Computed values

| crystal | space group | theory | mean surface energy of the equilibrium shape, from slabs that a learned potential relaxed and DFT didn't [J/m²] | share of the equilibrium shape on its main form of face, from slabs that a learned potential relaxed and DFT didn't [%] | flatness of the equilibrium shape, from slabs that a learned potential relaxed and DFT didn't | elongation of the equilibrium shape, from slabs that a learned potential relaxed and DFT didn't | sphericity of the equilibrium shape, from slabs that a learned potential relaxed and DFT didn't |
|---|---|---|---|---|---|---|---|
| YIrGe$_2$ | Immm | a learned potential, on slabs that it relaxed and DFT didn't | 1.67 | 24 | 1.06 | 1.2 | 0.95 |
| Sc$_3$Cd$_3$CN | P3m1 | a learned potential, on slabs that it relaxed and DFT didn't | 1.12 | 38 | 1.21 | 1 | 0.86 |
| MgCuSn | F$\bar{4}$3m | a learned potential, on slabs that it relaxed and DFT didn't | 1.13 | 33 | 1 | 1 | 0.97 |